Formula & Symmetry & Case & Functional & Remark & Result \\
\hline
amorphous In-Ga-Zn oxide (In:Ga:Zn = 3:1:1) & - & H atom (neighbours Zn at 1.73 Å (which has 3 O), In at 1.98 Å (5 O); nearest O at 2.72 and 2.83 Å) at an O vacancy holding one H (charge 0; as H on metal; the missing O was bonded to 2 In and 2 Zn; nearest metals Zn at 1.9 Å, In at 2.3 Å, In at 2.3 Å, Zn at 2.5 Å and Zn at 3.1 Å) & HSE06 on r²SCAN geometries & not checked against measurements; a learned potential made the glass; it may ionize in a larger cell; this form is never the stable one in HSE06 & ¹H a_iso 71.3 MHz; weakest principal hyperfine coupling to the hydrogen-1 nucleus 66.9 MHz; A_mid(¹H) (hyperfine principal value of intermediate magnitude) 68.6 MHz; ¹H hyperfine coupling tensor principal component (largest in magnitude) 78.3 MHz \\
alpha-alumina & R-3c & Hf_Al-Hᵢ, charge -2, atom: Hf with 1 H at 1.83 Å, 6 O at 2.05 to 2.26 Å and 1 Al at 2.56 Å, part of the defect & r2SCAN & the vacancy's electrons may be shared out unevenly & net Bader charge on Hf in the ground state 1.67 e \\
zinc-blende SiGe & F-43m & Sn on Ge's site next to interstitial H, an ordered alloy, charge 0, spin 1/2, about C3v symmetry, nucleus: Si with 3 Ge at 2.39 to 2.40 Å and 1 Sn at 2.55 Å, 2.55 Å from the atom with the most spin, mean of 3 alike & HSE06 & this charge is never the stable one; sensitive to the k-mesh; rough, as it's sensitive to the k-mesh; the isotropic part lacks core polarization & ²⁹Si principal hyperfine coupling constant (smallest in magnitude) -0.73 MHz; ²⁹Si hyperfine parameter A2 (principal values ordered by magnitude) -1.82 MHz; largest-magnitude principal value of the ²⁹Si hyperfine tensor -11.9 MHz \\
the gas-phase protolysis WH2(CH3)4 + H2 → WH3(CH3)3 + CH4 & - & - & transition-state theory with Eckart tunneling on r²SCAN-D4//ωB97X-D3(BJ) & the same calculation in ωB97M-V missed its lab check on rates & log10 rate constant (cm3 molecule-1 s-1, 100 °C, high-P limit) -19.9; log10 rate constant (cm3 molecule-1 s-1, 200 °C, high-P limit) -18.4; log10 rate constant (cm3 molecule-1 s-1, 300 °C, high-P limit) -17.4; log10 rate constant (cm3 molecule-1 s-1, 400 °C, high-P limit) -16.7 \\
InP (F-43m) with F on 3.12% of the P sites (6.1×10²⁰ cm⁻³) & - & periodic array of neutral dopants, at the undoped r2SCAN+rVV10 lattice, site symmetry mm2, no spin-orbit coupling & r2SCAN & not checked against measurements; another form is close in energy, and other methods may prefer it; other states lie between the host-like edges & calculated bandgap shift upon doping, measured between the host-like band edges 0.231 eV \\
amorphous In-Zn mixed oxide with a molar In-to-Zn ratio of 1:3 & - & Zn atom (neighbours O at 1.92, 2.02 and 2.03 Å; H at 1.64 Å; nearest metal Zn at 2.74 Å; 1.64 Å from the defect) at interstitial H (charge -1; as H on metal; nearest metals Zn at 1.6 Å, Zn at 1.7 Å, Zn at 2.7 Å, In at 2.9 Å and Zn at 3.2 Å) & LAK ΔSCF on r²SCAN geometries & not checked against measurements; a learned potential made the glass; usually not the lowest form at this charge; includes a lasting rearrangement of the glass; without the cell's charged background, about 0.2 eV higher per unit of positive charge & EB(Zn 2p) − ⟨EB(Zn 2p, defect-free film)⟩ 0.13 eV \\
CHCHN on the Ni/Si-terminated NiSi(010) surface (b < a < c setting) & - & - & RPBE//rev-vdW-DF2 & the same calculation in rev-vdW-DF2 missed its lab check & formation energy taking CH₄(g), NH₃(g) and H₂(g) as reference states 3.09 eV \\
monoclinic ZrO2 & P21/c & Al on Zr's site next to C on O's site, in its lowest form at each charge & DD-r²SCAN & the supercell may bias an open shell's anisotropy; not checked against measurements & algebraically smallest eigenvalue of Pij, the elastic dipole tensor, in the +2 charge state with EF at the valence-band edge (positive if the crystal expands) -4.0 eV; intermediate principal double-force moment of the defect (elastic dipole, positive = expansive), charge +2, Fermi level at the top of the valence band -0.1 eV; largest principal value of the elastic dipole tensor in charge state +2 with the Fermi level at the VBM (positive for lattice expansion) 7.7 eV \\
amorphous Ga-Zn mixed oxide with a molar Ga-to-Zn ratio of 1:2 & - & Zn atom (bonded to 4 O at 1.87 to 2.14 Å), quenched structure 7, no defects & r2SCAN & such values missed their lab check; a learned potential made the glass; the sign means little, as η is near 1 & ⁶⁷Zn C_Q -23.9 MHz; quadrupolar asymmetry 0.99 \\
gas-phase ligand exchange Mo((CH3)3CN)2(N(CH3)2)2 + SiH2Cl2 → MoH((CH3)3CN)2(N(CH3)2) + SiHCl2N(CH3)2 & - & - & r²SCAN-D4//ωB97X-D3(BJ) & not checked against measurements & activation enthalpy ΔH‡ at 298 K for the singlet pathway from isolated reactants -7.8 kJ/mol \\
threefold-coordinated O with a dangling bond (bonded to three Hf) near the a-HfO₂/monolayer-WS₂ interface & - & 1.8 Å into the amorphous HfO2 from interface 1, total charge 0, reaction: O-H + H′2 → O-H′ + HH′ & r²SCAN+rVV10 & one path at one site in one model; an end point may not be fully relaxed; more than one step, with one saddle converged; not checked against measurements & Ea (forward) 1.04 eV \\
AbbA–BccB–CbbC–BaaB-stacked 4L GaS & - & stacking listed bottom to top, anions in uppercase & optB86b-vdW & not checked against measurements & unit-cell parameter frozen at the single-layer value 3.592 angstrom; electrostatic potential offset between vacuum plateaus (top minus bottom) -30.4 mV; out-of-plane 2D polarisation (positive upwards) -0.269 pC/m \\
HfZrO4 & Pc & Ta on Hf's site next to Y on Zr's site, polar orthorhombic phase, Hf and Zr in alternate (001) planes, charge 0, atom: O with 1 Ta at 1.96 Å, 1 Zr at 2.16 Å and 1 Y at 2.19 Å, 2.0 Å from the defect & HSE06 ΔSCF on r²SCAN geometries & such values missed their lab check & O 1s XPS chemical shift vs. the equivalent site in the defect-free crystal 0.09 eV; O 1s binding energy minus its site-averaged value in the defect-free lattice -0.14 eV \\
Al(CH3CH(CH2)CH3)3 adsorbed on Al/Sc-terminated Al3Sc(111) precovered with 2.5 (Cp) per nm² & - & periodic surface cell of 2.03 square nanometres & rev-vdW-DF2 & - & d_max(Al-C) within the adsorbate 2.00 angstrom; length of the longest C-C bond within the adsorbed species 1.54 angstrom \\
molybdenum disilicide (MoSi₂) & I4/mmm & point defect Cd_Mo & r2SCAN & not checked against measurements; may not be converged with the cell's size & dissolution energy of Cd with elemental bulk Cd and Mo as reference states 5.25 eV \\
boron arsenide (BAs) & F-43m & B-site Ge at the 30° As-core Shockley partial, Burgers vector 1/6⟨112⟩, line along ⟨110⟩, glide plane (111), core structure: glide set, with its core atoms paired along the line, one defect per 13.5 Å of line & HSE06 on r²SCAN geometries & the same calculation in r2SCAN missed its lab check in Si; includes the potential of a charged line, which depends on the cell & Eb to the dislocation (Eb > 0 attractive), EF at midgap, q_core = -1, q_bulk = +1 0.69 eV; dislocation binding energy of the defect with charge +1, positive if attractive 0.49 eV \\
Mo3Al & Pm-3n & Cr3Si-type structure, in tension along [100], other stresses relaxed & r2SCAN & - & lateral strain ε_lat normal to the plane containing the load axis and [010] at 15% longitudinal tensile strain -2.5 %; lateral strain ε_lat normal to the plane containing the load axis and [010] at 17.5% longitudinal tensile strain -2.9 % \\
zinc-blende gallium arsenide & - & point defect Mn_Ga, charge -1, spin 5/2, about Td symmetry, nucleus: Ga with 4 As at 2.44 to 2.46 Å, 8.03 Å from the atom with the most spin, mean of 12 alike & PBEsol on HSE06 geometries & the isotropic part lacks core polarization & A_iso(⁶⁹Ga) 2.92 MHz; anisotropic part (A∥ − a_iso)/2 of the ⁶⁹Ga hyperfine interaction 0.13 MHz \\
a-InGaZnO₄ & - & O atom (neighbours Ga at 1.91 Å (which has 3 O), Zn at 1.97 Å (4 O), In at 2.20 Å (6 O), Zn at 2.24 Å (5 O); 2.88 Å from the defect) at an O vacancy holding one H (charge -1; as H on metal; the missing O was bonded to 1 In, 1 Ga and 1 Zn; nearest metals Zn at 1.7 Å, In at 1.9 Å, Ga at 2.3 Å, Ga at 2.6 Å and Ga at 3.1 Å) & r2SCAN & not checked against measurements; a learned potential made the glass; it may ionize in a larger cell; metals trap two of the electrons, and in HSE06 such forms are almost never as stable as charge +1; without the cell's charged background, about 0.2 eV higher per unit of positive charge; with the core hole its sign may differ & initial-state O 1s core-level shift (CLS) from the mean O binding energy in the defect-free film 0.01 eV; initial-state ΔBE(O 1s) vs. the same atom without the defect 0.52 eV \\
Si-rich a-SiN:H with 13 at.% H (Si₅₂N₅₆H₁₆ model) & - & one N2 molecule & transition-state theory on rev-vdW-DF2 on r²SCAN+rVV10 geometries & not checked against measurements; the glass is a bond-switching model; for the intact gas, which may also react with the glass; may be too low, as a cell with no path isn't counted; uncertain by an order of magnitude or more; a real film may be far more permeable; in some cells the gas reacts beyond the saddle, or the gas is partly an ion, which semilocal DFT favours & log10 permeability in mol/(m s Pa) at 25 °C (dilute-gas limit, median of 3 cells) -85.0; log10 permeability in mol/(m s Pa) at 200 °C (dilute-gas limit, median of 3 cells) -59.3; log10 permeability in mol/(m s Pa) at 400 °C (dilute-gas limit, median of 3 cells) -46.3 \\
Si–N bond scission by aqueous HF/H₃PO₄ in the SiN_x model cluster Si(NH₂)₃-NHSiH₃ & - & microsolvated by 3 additional H2O, c(preassociated etchant) = 1 mol/L, associative path & PBE0-D3(BJ)/SMD//B3LYP-D4 & this method missed its lab check; probably overstates the barrier, as another protonated group would leave first; a deeper minimum may come first, from which it would be higher; ωB97M-V's Si-N barriers are far below those from measured etch rates & Δ‡G at 25 °C (greatest increase from the reactants or any preceding local minimum) 45.8 kJ/mol; log₁₀(k_TST/s⁻¹) per bond (25 °C, [preassociated etchant] = 1 M) 4.8 \\
Si(100)-(2×1):F with F–Si–Si–F dimers & - & surface Si atom (bonded to F and 2 Si, and to F of the adsorbate; 1.5 Å below the adsorbate-free surface's top heavy atom; one of 2 alike) beside reacted SF6 (split into F4S (with no bond to the surface) and 2 × F (on Si)), θ = 0.85 nm⁻² & PBEsol ΔSCF on r²SCAN+rVV10 geometries & its lab check passed, but had no case like this; other products may be lower & Si 2p3/2 BE (vs. E_vac of the adsorbate-free surface, one-point calibration to experiment) 107.62 eV; Si 2p3/2 CLS relative to the substrate component 1.99 eV \\
pristine p(2×2)-reconstructed Ge(100) with buckled dimers & - & surface Ge atom (bonded to 3 Ge, and to Cl of the adsorbate; 0.6 Å below the adsorbate-free surface's top heavy atom; one of 2 alike) beside the adsorbed product of the step TiCl4 → TiCl3* + Cl*, θ = 0.78 nm⁻² & r²SCAN ΔSCF on r²SCAN+rVV10 geometries & its lab check passed, but had no case like this; a 3p hole stands in for the 3d one; the product may have lower forms & Ge 3d5/2 BE (vs. E_vac of the adsorbate-free surface, one-point calibration to experiment) 34.21 eV; Ge 3d5/2 CLS relative to the substrate component 0.41 eV; initial-state contribution to the Ge 3d5/2 core-level shift relative to the substrate peak 0.26 eV; relaxation contribution to the Ge 3d5/2 chemical shift with respect to the substrate peak 0.15 eV \\
aqueous cleavage of the Si-O bond of Si(CH3)(OH)2-OSiH3 (a cluster model of a low-k organosilicate) by H2O2 (keeping its O-O bond) & - & with 3 extra explicit water molecules and 1 M etchant, via an associative route & PBE0-D3(BJ)/SMD//B3LYP-D4 & this method missed its lab check & Gibbs energy change ΔG for forming the prereaction complex from the separated reactants at 25 °C 15.0 kJ/mol; relative free energy ΔG of the adduct IM1 at 25 °C (separated reactants taken as zero) 96.4 kJ/mol; relative free energy at 25 °C of the adduct formed as the second intermediate, with the sum of the isolated reactants set to zero 85.1 kJ/mol; Gibbs free energy of TS3 (Si-O bond cleavage) relative to the separated reactants at 25 °C 87.5 kJ/mol; G_rel of the product complex (25 °C, reference: infinitely separated reactants) 37.5 kJ/mol \\